DFT results

With SCAN, we obtain for La₂MgY (space group P4mm, No. 99) (-1.6% biaxial strain in the (001) plane) a volume of 32.2 Å^3/atom.

With rVV10, we obtain for Br₂HLu (space group P6₃/mmc, No. 194) a second-order elastic constant C13 of 9.88 GPa, a second-order elastic constant C33 of 37.61 GPa, a second-order elastic constant C44 of 7.56 GPa and a Voigt-Reuss-Hill Poisson ratio ν_VRH of 0.264.

With GGA-PBEsol, we obtain for AgCu₆In (space group P6̄m2, No. 187) a lowest optical phonon frequency at Γ (imaginary shown as negative) of 71.58 cm-1, a basal-plane resistivity due to electron-phonon scattering at 300 K of 4.849 uOhm cm, a ρ_ph(300 K) along c of 3.535 uOhm cm, a λ_ep of 0.197 and a mean free path l_e of conduction electrons at 300 K of 24.11 nm.

With HSE, we obtain for ordered In₀.₅Ga₀.₅P₀.₅Sb₀.₅ (space group Pmm2, No. 25) a maximum first-shell bond length around antimony of 2.764 Å.